According to DFT (r2SCAN), WAl6Ge (space group P3) (no spin) has a ρ of 5.53 g/cm³, a cohesive energy (E_coh) of 4.22 eV/atom and a DOS at E_F of 0.258 per eV per atom.
According to r²SCAN0, Lu2MgTe4 (space group Fd-3m) has a calculated direct band gap of 2.32 eV, a calculated band gap including spin-orbit coupling of 1.99 eV, a ρ of 6.22 g/cm³ and a signed distance to the hull of all other phases (positive above) of -5 meV/atom.
According to DFT (r2SCAN), MnCo5Al4 (space group P4/mmm) has a volume of 11 A^3/atom.
At the DFT (r2SCAN) level, geikielite (magnesium titanate) (space group R-3) shows a ρ of 3.91 g/cm³, a signed distance to the hull of all other phases (positive above) of -20 meV/atom and a cohesive energy (E_coh) of 6.22 eV/atom. Experiment gives it a density of 4 g/cm³ (hexagonal, approximate).
At the r²SCAN+rVV10 level, Ho3ScO6 (space group R-3) (remark: 4f levels left out) shows a calculated E_g of 5.0 eV.
At the DFT (r2SCAN) level, BiNi4O8 (space group R-3m) shows a ρ of 5.99 g/cm³ and a cohesive energy (E_coh) of 4.37 eV/atom.
According to AFQMC on cohesion (against r²SCAN), K4ZnP2 (space group R-3m) has an AFQMC correction to the cohesive energy of -0.05 eV/atom.
At the r²SCAN+U level, serrabrancaite (MnPO4·H2O) shows a maximum on-site magnetic moment of 3.34 Bohr magnetons, a magnetization of 0.00 T and a min(E_non-FM) − E_FM of -7 meV per magnetic atom.
At the r²SCAN+rVV10 level, the Si3Te2Se (10-12) surface (space group P-3m1) shows a γ_surf of 0.4 J m-2.
At the DFT (r2SCAN) level, Co3CdN (space group Pm-3m) (remark: not an altermagnet) shows a transport spin polarization for the optimal current direction of 0.00 %, a maximum altermagnetic splitting ΔE_max of 0.00 eV and a mean altermagnetic spin-splitting energy ⟨ΔE⟩ of 0.000 eV.
According to hybrid DFT (HSE06), Ag3MnCl6 (space group P21/c) has a heat of formation of -0.8 eV/atom.
According to DFT (r2SCAN), the KScSiO4 (010) surface (space group Pnma) has an IP of 5.6 eV.
At the DFT-PBEsol level, the (010) surface of Hf3Fe2Si3 (space group Cmcm) (no spin) shows an electron work function of 3.8 eV.
According to DFT (r2SCAN), LaSbS3 (space group Pna21) has a total magnetic moment per atom of 0.0 μB per atom.
At the r²SCAN+rVV10 level, Sc2SnC MAX phase shows a calculated E_g of 0.0 eV.
At the DFT (r2SCAN) level, MgCo3O6 (space group C2/m) shows a volume of 10 A^3/atom.
At the r²SCAN+rVV10 level, YGa2 (space group P6/mmm) shows a ρ of 6.13 g/cm³, a signed distance to the hull of all other phases (positive above) of -63 meV/atom, a cohesive energy (E_coh) of 4.26 eV/atom and a DOS at E_F of 0.36 per eV per atom.
At the hybrid DFT (HSE06) level, barium cyanamide (BaCN2) (space group R-3c) shows a calculated E_g of 3.3 eV.
According to the RPA on formation and cohesion (on r²SCAN's orbitals), Li4InF7 (space group P-1) has a cohesive energy in the random-phase approximation of 4.03 eV/atom.
At the DFT (r2SCAN) level, Sc2Au (space group Pnma) shows a heat of formation of -0.7 eV/atom.
At the DFT (r2SCAN) level, rock-salt TaC (space group Fm-3m) shows a total magnetic moment per atom of 0.0 μB per atom.
At the r²SCAN+U level, La4MgMo2O12 (space group P-1) shows a total magnetic moment per atom of 0.0 μB per atom.
At the DFT (r2SCAN) level, Fe3Ni4Al (space group I4/mmm) shows a heat of formation of -0.2 eV/atom.
According to r²SCAN+rVV10, LaPd5Sb (space group P4/mmm) has a ρ of 10.06 g/cm³, a signed distance to the hull of all other phases (positive above) of 75 meV/atom, a cohesive energy (E_coh) of 4.81 eV/atom and a DOS at E_F of 0.35 per eV per atom.
At the DFT (r2SCAN) level, Hf2Zr2O (space group P-3m1) shows a modulus of rigidity (G) of 53 GPa and an elastic modulus of 139 GPa.
At the DFT (r2SCAN) level, the Ba3Al2O5F2 (001) surface (space group I4/mmm) shows an IP of 3.4 eV.
According to DFT (r2SCAN), the CsLi2(OH)3 (130) surface (space group Cmcm) has a γ_surf of 0.2 J m-2.
At the r²SCAN+rVV10 level, Ge3Se4 (space group I-42m) shows a ρ of 5.82 g/cm³, a signed distance to the hull of all other phases (positive above) of 187 meV/atom, a cohesive energy (E_coh) of 3.36 eV/atom and a DOS at E_F of 0.40 per eV per atom.
According to DFT (r2SCAN), the δ-yttrium dihydride (110) surface (space group Fm-3m) has an electron work function of 2.1 eV.
At the the RPA on formation and cohesion (on r²SCAN's orbitals) level, PbMoF6 (space group P-1) shows a cohesive energy in the random-phase approximation of 4.15 eV/atom and a ΔE_f^RPA of -2.44 eV/atom.
According to DFT (r2SCAN), InTeS (space group P21/c) has a r2SCAN electronic dielectric constant of 11.01.
According to r²SCAN+U, SrMn4O8 (space group C2/m) has a ρ of 3.99 g/cm³ and a signed distance to the hull of all other phases (positive above) of 28 meV/atom.